First-principles data

DFT (PBE) predicts that trigonal Cd2AsCl (P3m1, #156) (-1.2% equibiaxial strain in (0001)) (remark: without LO-TO splitting) has a highest optical phonon frequency at Γ of 214 cm⁻¹.
SevenNet-0 (machine-learned potential) gives RuTaO4 (Cmmm) (remark: without LO-TO splitting) a highest optical phonon frequency at Γ of 680 cm⁻¹.
PET-OMat-S (machine-learned potential) gives rhombohedral Mn4WVHf2 (R-3m, #166) (remark: without LO-TO splitting) a highest optical phonon frequency at Γ of 266 cm⁻¹.
SevenNet-0 (machine-learned potential) predicts that monoclinic As2TaNbO8 (Pm, #6) (remark: without LO-TO splitting) has a highest optical phonon frequency at Γ of 728 cm⁻¹.
SevenNet-l3i5 (machine-learned potential) predicts that hexagonal SnGaTi6 (P-6m2, #187) (remark: without LO-TO splitting) has a highest optical phonon frequency at Γ of 245 cm⁻¹.
MACE-MPA-0+D3(BJ) (machine-learned potential) predicts that orthorhombic Ti2N2O (Cmc2_1, #36) (remark: without LO-TO splitting) has a highest optical phonon frequency at Γ of 750 cm⁻¹.
DFT (PBEsol) gives tetragonal Ca5Cl2Br8 (P4/n, #85) (remark: without LO-TO splitting) a highest optical phonon frequency at Γ of 228 cm⁻¹.
PET-OMAD-S+D3(BJ) (machine-learned potential) predicts that trigonal Bi6Te5Se (P3m1, #156) (remark: without LO-TO splitting) has a highest optical phonon frequency at Γ of 153 cm⁻¹.